Computed values

crystal; case; theory; max. bond angle F-Si-O [deg]
gaseous SiF4(thf); name: tetrafluoro(tetrahydrofuran)silicon; ωB97X-D3(BJ); 179